Computed values

Task: estimate the HSE06 (partly with r2SCAN force constants) + T-matrix and Boltzmann transport result for vanadium at the Zn position in GaInO₄Zn (space group R3m, rhombohedral) (ordered host, 1×10²⁰ defects per cm³ in charge state +3, at 300 K, within the RTA, excluding free-carrier scattering) (remark: the same calculation in r2SCAN missed its lab check on dopants that give free carriers; the defect's scattering is probably a little low; the real, disordered material conducts heat much less well).
Answer: frequency up to which the spectral thermal conductivity integrates to 50% of κ_lat 1.3 THz and phonon MFP at 50% thermal conductivity accumulation 230 nm

Q: What does r2SCAN + T-matrix and Boltzmann transport give for Na on In's site in zinc-blende InP (space group F-43m) (charge -2, no free-carrier scattering, 1e20 defects/cm³, 300 K, relaxation-time approximation) (remark: this method missed its lab check on dopants that give free carriers; the defect's scattering is probably a little low)?
A: The frequency up to which the spectral thermal conductivity integrates to 50% of κ_lat is 0.89 THz and the phonon MFP at 50% thermal conductivity accumulation is 450 nm.

Task: estimate the HSE06 (partly with r2SCAN force constants) + T-matrix and Boltzmann transport result for C on Al's site in alpha-Al2O3 (space group R-3c) (charge +1, C relaxed off the site, no free-carrier scattering, 1e20 defects/cm³, 300 K, relaxation-time approximation) (remark: the same calculation in r2SCAN missed its lab check on dopants that give free carriers; the defect's scattering is probably a little low).
Answer: frequency up to which the spectral thermal conductivity integrates to 50% of κ_lat 3.9 THz and phonon MFP at 50% thermal conductivity accumulation 65 nm

Task: estimate the PBEsol (partly with r2SCAN force constants) + T-matrix and Boltzmann transport result for C at the O position in bixbyite In₂O₃ (space group Ia3̄, cubic) (charge state +4, off-site C (interstitial–vacancy-like), free-carrier scattering neglected, defect concentration 1×10²⁰ cm⁻³, 300 K, RTA) (remark: the same calculation in r2SCAN missed its lab check on dopants that give free carriers; the defect's scattering is probably a little low; the change in the bonds probably reaches beyond the atoms calculated; rough, as an atom is too loosely held to be harmonic).
Answer: frequency up to which the spectral thermal conductivity integrates to 50% of κ_lat 1.1 THz and phonon MFP at 50% thermal conductivity accumulation 160 nm

Q: What does HSE06 (partly with r2SCAN force constants) + T-matrix and Boltzmann transport give for a substitutional Pd impurity in diamond (C) (defect density 1e20 cm-3, -1 charge state, 3 unpaired spins, 300 K, BTE-RTA, electron-phonon scattering not included) (remark: the same calculation in r2SCAN missed its lab check on dopants that give free carriers; leaves out scattering by the defect's spin or reorientation; from a small supercell, whose images affect the defect strongly)?
A: The frequency up to which the spectral thermal conductivity integrates to 50% of κ_lat is 12 THz and the phonon MFP at 50% thermal conductivity accumulation is 190 nm.

Task: estimate the r2SCAN + T-matrix and Boltzmann transport result for Au at the Ga position in β-Ga₂O₃ (space group C2/m, monoclinic) (BTE-RTA at 300 K, defect density 1e20 cm⁻³, oct. Ga site, defect charge +2, no ph-e scattering) (remark: this method missed its lab check on dopants that give free carriers; the defect's scattering is probably a little low).
Answer: frequency up to which the spectral thermal conductivity integrates to 50% of κ_lat 2.1 THz and phonon MFP at 50% thermal conductivity accumulation 77 nm

Q: What does PBEsol (partly with r2SCAN force constants) + T-matrix and Boltzmann transport give for P in an interstitial position in 3C-CSi (space group F4̄3m, cubic) (BTE-RTA, T = 300 K, q = +5, n_def = 1e20 cm⁻³, carrier-phonon scattering not included) (remark: the same calculation in r2SCAN missed its lab check on dopants that give free carriers; the defect's scattering is probably a little low; may not be converged in the phonon mesh)?
A: The frequency up to which the spectral thermal conductivity integrates to 50% of κ_lat is 1.8 THz and the phonon MFP at 50% thermal conductivity accumulation is 2400 nm.

Q: What does PBEsol (partly with r2SCAN force constants) + T-matrix and Boltzmann transport give for O at the As position in zinc-blende AlAs (space group F4̄3m, cubic) (RTA at 300 K, 1×10²⁰ cm⁻³ defects in the +1 charge state, O displaced from the lattice site on relaxation, without phonon–carrier scattering) (remark: the same calculation in r2SCAN missed its lab check on dopants that give free carriers; the defect's scattering is probably a little low)?
A: The frequency up to which the spectral thermal conductivity integrates to 50% of κ_lat is 1.4 THz and the phonon MFP at 50% thermal conductivity accumulation is 340 nm.

Q: What does PBEsol (partly with r2SCAN force constants) + T-matrix and Boltzmann transport give for Be on Si's site in beta-Si3N4 (space group P63/m) (charge -2, no free-carrier scattering, 1e20 defects/cm³, 300 K, relaxation-time approximation) (remark: the same calculation in r2SCAN missed its lab check on dopants that give free carriers; the defect's scattering is probably a little low; the change in the bonds probably reaches beyond the atoms calculated; this method makes the pure crystal's conductivity far too high)?
A: The frequency up to which the spectral thermal conductivity integrates to 50% of κ_lat is 4.3 THz and the phonon MFP at 50% thermal conductivity accumulation is 250 nm.

Q: What does r2SCAN + T-matrix and Boltzmann transport give for a substitutional Te impurity in diamond cubic Si (space group Fd3̄m, cubic) (charge state +1, 1 unpaired electron, free-carrier scattering neglected, defect concentration 1 × 10²⁰ cm⁻³, T = 300 K, RTA) (remark: this method missed its lab check on dopants that give free carriers; leaves out scattering by the defect's spin or reorientation; sensitive to a small gap between the defect's levels)?
A: The frequency up to which the spectral thermal conductivity integrates to 50% of κ_lat is 1.5 THz and the phonon MFP at 50% thermal conductivity accumulation is 720 nm.

Q: What does HSE06 (partly with r2SCAN force constants) + T-matrix and Boltzmann transport give for O in an interstitial position in zinc-blende BN (1e20 neutral defects per cm³ at 300 K, in the relaxation time approximation) (remark: the same calculation in r2SCAN missed its lab check; from a small supercell, whose images affect the defect strongly)?
A: The frequency up to which the spectral thermal conductivity integrates to 50% of κ_lat is 6.6 THz and the phonon MFP at 50% thermal conductivity accumulation is 340 nm.

Q: What does HSE06 (partly with r2SCAN force constants) + T-matrix and Boltzmann transport give for P at the Hf position in monoclinic HfO₂ (space group P2₁/c, monoclinic) (RTA at 300 K, 1×10²⁰ cm⁻³ defects in the +1 charge state, P displaced from the lattice site on relaxation, without phonon–carrier scattering) (remark: the same calculation in r2SCAN missed its lab check on dopants that give free carriers; the defect's scattering is probably a little low; the host's anharmonic force constants fit less well than usual)?
A: The frequency up to which the spectral thermal conductivity integrates to 50% of κ_lat is 2.1 THz and the phonon MFP at 50% thermal conductivity accumulation is 25 nm.

Task: estimate the PBEsol (partly with r2SCAN force constants) + T-matrix and Boltzmann transport result for Y at the B position in zinc-blende BP (charge state 0, optimized geometry with off-center Y, 1E20 defects/cc, 300 K, BTE-RTA) (remark: the same calculation in r2SCAN missed its lab check; may not be converged in the phonon mesh; from a small supercell, whose images affect the defect strongly).
Answer: frequency up to which the spectral thermal conductivity integrates to 50% of κ_lat 4.7 THz and phonon MFP at 50% thermal conductivity accumulation 92 nm

Task: estimate the PBEsol (partly with r2SCAN force constants) + T-matrix and Boltzmann transport result for Te at the As position in cubic AsGa (BTE-RTA, T = 300 K, q = +1, n_def = 1e20 cm⁻³, carrier-phonon scattering not included) (remark: the same calculation in r2SCAN missed its lab check on dopants that give free carriers; the defect's scattering is probably a little low).
Answer: frequency up to which the spectral thermal conductivity integrates to 50% of κ_lat 1.4 THz and phonon MFP at 50% thermal conductivity accumulation 220 nm

Q: What does r2SCAN + T-matrix and Boltzmann transport give for Fe at the Ga position in hexagonal GaN (defect conc. 1E20/cm³, zero charge, 5 unpaired e⁻, temp. 300 K, relaxation-time approx.) (remark: this method missed its lab check; leaves out scattering by the defect's spin or reorientation)?
A: The frequency up to which the spectral thermal conductivity integrates to 50% of κ_lat is 3.2 THz and the phonon MFP at 50% thermal conductivity accumulation is 390 nm.

Task: estimate the HSE06 (partly with r2SCAN force constants) + T-matrix and Boltzmann transport result for H at the P position in zinc-blende AlP (RTA at 300 K, 1×10²⁰ cm⁻³ defects in the +2 charge state, H displaced from the lattice site on relaxation, without phonon–carrier scattering) (remark: the same calculation in r2SCAN missed its lab check on dopants that give free carriers; the defect's scattering is probably a little low).
Answer: frequency up to which the spectral thermal conductivity integrates to 50% of κ_lat 2.0 THz and phonon MFP at 50% thermal conductivity accumulation 270 nm

Task: estimate the HSE06 (partly with r2SCAN force constants) + T-matrix and Boltzmann transport result for P on As's site in zinc-blende InAs (space group F-43m) (neutral, 1e20 defects/cm³, 300 K, relaxation-time approximation) (remark: the same calculation in r2SCAN missed its lab check).
Answer: frequency up to which the spectral thermal conductivity integrates to 50% of κ_lat 1.1 THz and phonon MFP at 50% thermal conductivity accumulation 440 nm

Task: estimate the HSE06 (partly with r2SCAN force constants) + T-matrix and Boltzmann transport result for Ti at the Ga position in zinc-blende GaP (space group F4̄3m, cubic) (BTE-RTA, T = 300 K, q = +1, n_def = 1e20 cm⁻³, carrier-phonon scattering not included) (remark: the same calculation in r2SCAN missed its lab check on dopants that give free carriers; the defect's scattering is probably a little low; from a small supercell, whose images affect the defect strongly).
Answer: frequency up to which the spectral thermal conductivity integrates to 50% of κ_lat 1.7 THz and phonon MFP at 50% thermal conductivity accumulation 470 nm

Task: estimate the r2SCAN + T-matrix and Boltzmann transport result for Cu at the Al position in zinc-blende AlSb (BTE-RTA, T = 300 K, q = -2, n_def = 1e20 cm⁻³, carrier-phonon scattering not included) (remark: this method missed its lab check on dopants that give free carriers; the defect's scattering is probably a little low).
Answer: frequency up to which the spectral thermal conductivity integrates to 50% of κ_lat 1.4 THz and phonon MFP at 50% thermal conductivity accumulation 280 nm

Q: What does HSE06 (partly with r2SCAN force constants) + T-matrix and Boltzmann transport give for C at the B position in cubic AsB (space group F4̄3m, cubic) (neutral charge state, 1 unpaired electron, defect concentration 1 × 10²⁰ cm⁻³, T = 300 K, RTA) (remark: the same calculation in r2SCAN missed its lab check; leaves out scattering by the defect's spin or reorientation; rough, as its electronic state depends on the k-points; the force constants are rough)?
A: The frequency up to which the spectral thermal conductivity integrates to 50% of κ_lat is 4.0 THz and the phonon MFP at 50% thermal conductivity accumulation is 260 nm.

Task: estimate the HSE06 (partly with r2SCAN force constants) + T-matrix and Boltzmann transport result for Cl in an interstitial position in wurtzite AlN (BTE-RTA, T = 300 K, q = +1, n_def = 1e20 cm⁻³, carrier-phonon scattering not included) (remark: the same calculation in r2SCAN missed its lab check on dopants that give free carriers; the defect's scattering is probably a little low).
Answer: frequency up to which the spectral thermal conductivity integrates to 50% of κ_lat 3.0 THz and phonon MFP at 50% thermal conductivity accumulation 420 nm

Task: estimate the r2SCAN + T-matrix and Boltzmann transport result for P on O's site in MgO (space group Fm-3m) (charge -1, no free-carrier scattering, 1e20 defects/cm³, 300 K, relaxation-time approximation) (remark: this method missed its lab check on dopants that give free carriers; the defect's scattering is probably a little low).
Answer: frequency up to which the spectral thermal conductivity integrates to 50% of κ_lat 5.0 THz and phonon MFP at 50% thermal conductivity accumulation 37 nm

Q: What does r2SCAN + T-matrix and Boltzmann transport give for P on Ge's site in diamond-cubic Ge (space group Fd-3m) (charge +1, no free-carrier scattering, 1e20 defects/cm³, 300 K, relaxation-time approximation) (remark: this method missed its lab check on dopants that give free carriers)?
A: The frequency up to which the spectral thermal conductivity integrates to 50% of κ_lat is 1.4 THz and the phonon MFP at 50% thermal conductivity accumulation is 460 nm.